Simulation summary

gaseous AlCl3(NHMe2) (name: trichloro(dimethylamine)aluminium) was studied in binary-encounter-Bethe (BEB) theory on Hartree-Fock orbitals with an ωB97M-V threshold (remark: not checked against measurements), where its electron-impact ionization rate constant (Maxwellian EEDF, Te = 2 eV) equals 2.8e-16 m³/s, its electron-impact ionization rate constant (Maxwellian EEDF, Te = 3 eV) equals 2.9e-15 m³/s, its electron-impact ionization rate constant (Maxwellian EEDF, Te = 5 eV) equals 2.2e-14 m³/s and its electron-impact ionization rate constant (Maxwellian EEDF, Te = 10 eV) equals 1.2e-13 m³/s.
gaseous dmp (name: 3-dimethylaminopropyl radical) was studied in binary-encounter-Bethe (BEB) theory on Hartree-Fock orbitals with an ωB97M-V threshold (remark: not checked against measurements), where its electron-impact ionization rate constant (Maxwellian EEDF, Te = 2 eV) equals 4.1e-16 m³/s, its electron-impact ionization rate constant (Maxwellian EEDF, Te = 3 eV) equals 2.9e-15 m³/s, its electron-impact ionization rate constant (Maxwellian EEDF, Te = 5 eV) equals 1.9e-14 m³/s and its electron-impact ionization rate constant (Maxwellian EEDF, Te = 10 eV) equals 1e-13 m³/s.
Within binary-encounter-Bethe (BEB) theory on Hartree-Fock orbitals with an ωB97M-V threshold, gaseous MoCpH(CO)3 (name: tricarbonyl(cyclopentadienyl)hydridomolybdenum) (remark: not checked against measurements; Hartree-Fock's electronic state may differ from DFT's) is found to have an electron-impact ionization rate constant (Maxwellian EEDF, Te = 2 eV) of 8.5e-16 m³/s, an electron-impact ionization rate constant (Maxwellian EEDF, Te = 3 eV) of 5.4e-15 m³/s, an electron-impact ionization rate constant (Maxwellian EEDF, Te = 5 eV) of 3e-14 m³/s and an electron-impact ionization rate constant (Maxwellian EEDF, Te = 10 eV) of 1.5e-13 m³/s.
gaseous Zn(allyl)Cl (name: (allyl)chlorozinc) was studied in binary-encounter-Bethe (BEB) theory on Hartree-Fock orbitals with an ωB97M-V threshold (remark: not checked against measurements), where its electron-impact ionization rate constant (Maxwellian EEDF, Te = 2 eV) equals 3.5e-16 m³/s, its electron-impact ionization rate constant (Maxwellian EEDF, Te = 3 eV) equals 2.7e-15 m³/s, its electron-impact ionization rate constant (Maxwellian EEDF, Te = 5 eV) equals 1.8e-14 m³/s and its electron-impact ionization rate constant (Maxwellian EEDF, Te = 10 eV) equals 9e-14 m³/s.
Within binary-encounter-Bethe (BEB) theory on Hartree-Fock orbitals with an ωB97M-V threshold, gaseous AuCl(N2) (name: chloro(dinitrogen)gold) (remark: not checked against measurements; Hartree-Fock's electronic state may differ from DFT's) is found to have an electron-impact ionization rate constant (Maxwellian EEDF, Te = 2 eV) of 3e-16 m³/s, an electron-impact ionization rate constant (Maxwellian EEDF, Te = 3 eV) of 2.4e-15 m³/s, an electron-impact ionization rate constant (Maxwellian EEDF, Te = 5 eV) of 1.5e-14 m³/s and an electron-impact ionization rate constant (Maxwellian EEDF, Te = 10 eV) of 7.8e-14 m³/s.
gaseous Mo(CO)4(CNMe) (name: tetracarbonyl(methyl isocyanide)molybdenum) was studied in binary-encounter-Bethe (BEB) theory on Hartree-Fock orbitals with an ωB97M-V threshold (remark: not checked against measurements; Hartree-Fock's electronic state may differ from DFT's), where its electron-impact ionization rate constant (Maxwellian EEDF, Te = 2 eV) equals 1.5e-15 m³/s, its electron-impact ionization rate constant (Maxwellian EEDF, Te = 3 eV) equals 7.5e-15 m³/s, its electron-impact ionization rate constant (Maxwellian EEDF, Te = 5 eV) equals 3.5e-14 m³/s and its electron-impact ionization rate constant (Maxwellian EEDF, Te = 10 eV) equals 1.5e-13 m³/s.
gaseous AuCl2 (name: gold dichloride) was studied in binary-encounter-Bethe (BEB) theory on Hartree-Fock orbitals with an ωB97M-V threshold (remark: not checked against measurements; Hartree-Fock's electronic state may differ from DFT's), where its electron-impact ionization rate constant (Maxwellian EEDF, Te = 2 eV) equals 1.6e-16 m³/s, its electron-impact ionization rate constant (Maxwellian EEDF, Te = 3 eV) equals 1.6e-15 m³/s, its electron-impact ionization rate constant (Maxwellian EEDF, Te = 5 eV) equals 1.2e-14 m³/s and its electron-impact ionization rate constant (Maxwellian EEDF, Te = 10 eV) equals 7e-14 m³/s.
Within binary-encounter-Bethe (BEB) theory on Hartree-Fock orbitals with an ωB97M-V threshold, gaseous SnH2(OMe2) (name: (dimethyl ether)dihydridotin) (remark: not checked against measurements) is found to have an electron-impact ionization rate constant (Maxwellian EEDF, Te = 2 eV) of 9.9e-16 m³/s, an electron-impact ionization rate constant (Maxwellian EEDF, Te = 3 eV) of 5.4e-15 m³/s, an electron-impact ionization rate constant (Maxwellian EEDF, Te = 5 eV) of 2.5e-14 m³/s and an electron-impact ionization rate constant (Maxwellian EEDF, Te = 10 eV) of 1e-13 m³/s.
gaseous disilazane was studied in binary-encounter-Bethe (BEB) theory on Hartree-Fock orbitals with an ωB97M-V threshold (remark: not checked against measurements), where its electron-impact ionization rate constant (Maxwellian EEDF, Te = 2 eV) equals 2.2e-16 m³/s, its electron-impact ionization rate constant (Maxwellian EEDF, Te = 3 eV) equals 2e-15 m³/s, its electron-impact ionization rate constant (Maxwellian EEDF, Te = 5 eV) equals 1.4e-14 m³/s and its electron-impact ionization rate constant (Maxwellian EEDF, Te = 10 eV) equals 7.4e-14 m³/s.
gaseous InCl2(AsH3) (name: (arsine)dichloroindium) was studied in binary-encounter-Bethe (BEB) theory on Hartree-Fock orbitals with an ωB97M-V threshold (remark: not checked against measurements), where its electron-impact ionization rate constant (Maxwellian EEDF, Te = 2 eV) equals 5.1e-16 m³/s, its electron-impact ionization rate constant (Maxwellian EEDF, Te = 3 eV) equals 3.8e-15 m³/s, its electron-impact ionization rate constant (Maxwellian EEDF, Te = 5 eV) equals 2.3e-14 m³/s and its electron-impact ionization rate constant (Maxwellian EEDF, Te = 10 eV) equals 1.1e-13 m³/s.
gaseous AlH3(NCMe) (name: (acetonitrile)trihydridoaluminium) was studied in binary-encounter-Bethe (BEB) theory on Hartree-Fock orbitals with an ωB97M-V threshold (remark: not checked against measurements), where its electron-impact ionization rate constant (Maxwellian EEDF, Te = 2 eV) equals 4.7e-16 m³/s, its electron-impact ionization rate constant (Maxwellian EEDF, Te = 3 eV) equals 3.3e-15 m³/s, its electron-impact ionization rate constant (Maxwellian EEDF, Te = 5 eV) equals 1.8e-14 m³/s and its electron-impact ionization rate constant (Maxwellian EEDF, Te = 10 eV) equals 8.4e-14 m³/s.
gaseous ZnMe(CH2SiMe3) (name: methyl(trimethylsilylmethyl)zinc) was studied in binary-encounter-Bethe (BEB) theory on Hartree-Fock orbitals with an ωB97M-V threshold (remark: not checked against measurements), where its electron-impact ionization rate constant (Maxwellian EEDF, Te = 2 eV) equals 4.7e-16 m³/s, its electron-impact ionization rate constant (Maxwellian EEDF, Te = 3 eV) equals 3.9e-15 m³/s, its electron-impact ionization rate constant (Maxwellian EEDF, Te = 5 eV) equals 2.6e-14 m³/s and its electron-impact ionization rate constant (Maxwellian EEDF, Te = 10 eV) equals 1.4e-13 m³/s.
gaseous Mo(PhEt)(CO) (name: carbonyl(ethylbenzene)molybdenum) was studied in binary-encounter-Bethe (BEB) theory on Hartree-Fock orbitals with an ωB97M-V threshold (remark: not checked against measurements; Hartree-Fock's electronic state may differ from DFT's), where its electron-impact ionization rate constant (Maxwellian EEDF, Te = 2 eV) equals 2.6e-15 m³/s, its electron-impact ionization rate constant (Maxwellian EEDF, Te = 3 eV) equals 1.2e-14 m³/s, its electron-impact ionization rate constant (Maxwellian EEDF, Te = 5 eV) equals 5.4e-14 m³/s and its electron-impact ionization rate constant (Maxwellian EEDF, Te = 10 eV) equals 2.2e-13 m³/s.
gaseous Me2SO (name: dimethyl sulfoxide) was studied in binary-encounter-Bethe (BEB) theory on Hartree-Fock orbitals with an ωB97M-V threshold (remark: not checked against measurements), where its electron-impact ionization rate constant (Maxwellian EEDF, Te = 2 eV) equals 2.4e-16 m³/s, its electron-impact ionization rate constant (Maxwellian EEDF, Te = 3 eV) equals 1.8e-15 m³/s, its electron-impact ionization rate constant (Maxwellian EEDF, Te = 5 eV) equals 1.2e-14 m³/s and its electron-impact ionization rate constant (Maxwellian EEDF, Te = 10 eV) equals 6.3e-14 m³/s.
Within binary-encounter-Bethe (BEB) theory on Hartree-Fock orbitals with an ωB97M-V threshold, gaseous Hf(MeCp) (name: (methylcyclopentadienyl)hafnium) (remark: not checked against measurements; its ionization threshold is unsure; Hartree-Fock's electronic state may differ from DFT's) is found to have an electron-impact ionization rate constant (Maxwellian EEDF, Te = 2 eV) of 3.5e-15 m³/s, an electron-impact ionization rate constant (Maxwellian EEDF, Te = 3 eV) of 1.4e-14 m³/s, an electron-impact ionization rate constant (Maxwellian EEDF, Te = 5 eV) of 5.3e-14 m³/s and an electron-impact ionization rate constant (Maxwellian EEDF, Te = 10 eV) of 1.8e-13 m³/s.
gaseous GeCl2(NCMe) (name: (acetonitrile)dichlorogermanium) was studied in binary-encounter-Bethe (BEB) theory on Hartree-Fock orbitals with an ωB97M-V threshold (remark: not checked against measurements), where its electron-impact ionization rate constant (Maxwellian EEDF, Te = 2 eV) equals 4.6e-16 m³/s, its electron-impact ionization rate constant (Maxwellian EEDF, Te = 3 eV) equals 3.7e-15 m³/s, its electron-impact ionization rate constant (Maxwellian EEDF, Te = 5 eV) equals 2.3e-14 m³/s and its electron-impact ionization rate constant (Maxwellian EEDF, Te = 10 eV) equals 1.2e-13 m³/s.
Within binary-encounter-Bethe (BEB) theory on Hartree-Fock orbitals with an ωB97M-V threshold, gaseous In(hmds) (name: (bis(trimethylsilyl)amido)indium) (remark: not checked against measurements) is found to have an electron-impact ionization rate constant (Maxwellian EEDF, Te = 2 eV) of 8.8e-16 m³/s, an electron-impact ionization rate constant (Maxwellian EEDF, Te = 3 eV) of 6.4e-15 m³/s, an electron-impact ionization rate constant (Maxwellian EEDF, Te = 5 eV) of 4e-14 m³/s and an electron-impact ionization rate constant (Maxwellian EEDF, Te = 10 eV) of 2.1e-13 m³/s.
Within binary-encounter-Bethe (BEB) theory on Hartree-Fock orbitals with an ωB97M-V threshold, gaseous HNEt2 (name: diethylamine) (remark: not checked against measurements) is found to have an electron-impact ionization rate constant (Maxwellian EEDF, Te = 2 eV) of 3.1e-16 m³/s, an electron-impact ionization rate constant (Maxwellian EEDF, Te = 3 eV) of 2.3e-15 m³/s, an electron-impact ionization rate constant (Maxwellian EEDF, Te = 5 eV) of 1.6e-14 m³/s and an electron-impact ionization rate constant (Maxwellian EEDF, Te = 10 eV) of 8.6e-14 m³/s.
Within binary-encounter-Bethe (BEB) theory on Hartree-Fock orbitals with an ωB97M-V threshold, gaseous Cu(OH) (name: hydroxocopper) (remark: not checked against measurements; Hartree-Fock's electronic state may differ from DFT's) is found to have an electron-impact ionization rate constant (Maxwellian EEDF, Te = 2 eV) of 1.4e-16 m³/s, an electron-impact ionization rate constant (Maxwellian EEDF, Te = 3 eV) of 1.1e-15 m³/s, an electron-impact ionization rate constant (Maxwellian EEDF, Te = 5 eV) of 6.6e-15 m³/s and an electron-impact ionization rate constant (Maxwellian EEDF, Te = 10 eV) of 3.3e-14 m³/s.
Within binary-encounter-Bethe (BEB) theory on Hartree-Fock orbitals with an ωB97M-V threshold, gaseous Hf(SH)3 (name: tris(sulfanyl)hafnium) (remark: not checked against measurements; Hartree-Fock's electronic state may differ from DFT's) is found to have an electron-impact ionization rate constant (Maxwellian EEDF, Te = 2 eV) of 8.3e-16 m³/s, an electron-impact ionization rate constant (Maxwellian EEDF, Te = 3 eV) of 5.5e-15 m³/s, an electron-impact ionization rate constant (Maxwellian EEDF, Te = 5 eV) of 3e-14 m³/s and an electron-impact ionization rate constant (Maxwellian EEDF, Te = 10 eV) of 1.4e-13 m³/s.
gaseous SbH3 (name: antimony trihydride) was studied in binary-encounter-Bethe (BEB) theory on Hartree-Fock orbitals with an ωB97M-V threshold (remark: not checked against measurements), where its electron-impact ionization rate constant (Maxwellian EEDF, Te = 2 eV) equals 2.7e-16 m³/s, its electron-impact ionization rate constant (Maxwellian EEDF, Te = 3 eV) equals 2e-15 m³/s, its electron-impact ionization rate constant (Maxwellian EEDF, Te = 5 eV) equals 1.2e-14 m³/s and its electron-impact ionization rate constant (Maxwellian EEDF, Te = 10 eV) equals 5.3e-14 m³/s.
Within binary-encounter-Bethe (BEB) theory on Hartree-Fock orbitals with an ωB97M-V threshold, gaseous GeH2Br2 (name: dibromogermane) (remark: not checked against measurements) is found to have an electron-impact ionization rate constant (Maxwellian EEDF, Te = 2 eV) of 2.9e-16 m³/s, an electron-impact ionization rate constant (Maxwellian EEDF, Te = 3 eV) of 2.7e-15 m³/s, an electron-impact ionization rate constant (Maxwellian EEDF, Te = 5 eV) of 1.8e-14 m³/s and an electron-impact ionization rate constant (Maxwellian EEDF, Te = 10 eV) of 9.1e-14 m³/s.
Within binary-encounter-Bethe (BEB) theory on Hartree-Fock orbitals with an ωB97M-V threshold, gaseous RuCpCl(CO) (name: carbonylchloro(cyclopentadienyl)ruthenium) (remark: not checked against measurements; Hartree-Fock's electronic state may differ from DFT's) is found to have an electron-impact ionization rate constant (Maxwellian EEDF, Te = 2 eV) of 6.6e-16 m³/s, an electron-impact ionization rate constant (Maxwellian EEDF, Te = 3 eV) of 4.7e-15 m³/s, an electron-impact ionization rate constant (Maxwellian EEDF, Te = 5 eV) of 2.8e-14 m³/s and an electron-impact ionization rate constant (Maxwellian EEDF, Te = 10 eV) of 1.4e-13 m³/s.
Within binary-encounter-Bethe (BEB) theory on Hartree-Fock orbitals with an ωB97M-V threshold, gaseous MoH6 (name: molybdenum hexahydride) (remark: not checked against measurements; Hartree-Fock's electronic state may differ from DFT's) is found to have an electron-impact ionization rate constant (Maxwellian EEDF, Te = 2 eV) of 2.2e-16 m³/s, an electron-impact ionization rate constant (Maxwellian EEDF, Te = 3 eV) of 1.9e-15 m³/s, an electron-impact ionization rate constant (Maxwellian EEDF, Te = 5 eV) of 1.3e-14 m³/s and an electron-impact ionization rate constant (Maxwellian EEDF, Te = 10 eV) of 6.5e-14 m³/s.